With DFT (LDA), we obtain for tetragonal CaFCl (P4/nmm) (biaxial ε∥ = +1.5%, (001) plane) (remark: without LO-TO splitting) a top zone-centre optical mode of 350 cm-1. In the lab, Si3N4 (amorphous) shows an electron mass of 0.5 m_e (film, approximate value). Calculations on beta-Si3N4 (uniaxial strain ∥ [0001]: -1%) with DFT-PBE (remark: doubtful) yield an electron band mass of 0.50 m_0. Calculations on a 2D slab of ordered SnS1.25Se0.75 with PBEsol+D3 (remark: doubtful) yield an ionization potential (IP) of 6.15 eV. With DFT (LDA), we obtain for SiGeO4 (I41md) a heat of formation of -2.60 eV atom⁻¹.